Computed values

Bi2RuFeO6 (space group R3)
functional: GGA-PBE
cell parameter a: 5.661 Å
lattice constant c: 13.89 Å
density: 8.671 g/cm^3
average nearest-neighbor distance: 2.089 Å
min. Ru–1NN distance: 2.047 Å
longest Ru bond length in the first coordination shell: 2.051 Å

Ga3AlN2Sb2 (space group Pmm2)
functional: GGA-PBEsol
mean atomic volume: 18.5 Å3/atom